| Compound | System | Method | Remark | C_Q(¹⁷O) [MHz] |
|---|---|---|---|---|
| InGaZnO₄ (amorphous) | O atom (bonded to 3 In and 1 Ga; 3.35 Å from the defect) at an O vacancy holding two H (charge +2; as one H on metal and a hydroxyl; the missing O was bonded to 3 In and 1 Ga; nearest metals In at 2.1 Å, In at 2.2 Å, Ga at 2.3 Å, In at 2.4 Å and Ga at 3.4 Å) | HSE06 on r²SCAN geometries | such values missed their lab check; a learned potential made the glass | -2.19 |